PET-OMat-S (machine-learned potential) predicts that cubic rubidium auride (Pm$\bar{3}$m) has a polycrystalline P-wave velocity of 1.861 km/s, a transverse elastic wave velocity in the polycrystal of 1.073 km/s and a Debye temperature from elastic constants of 106.5 K.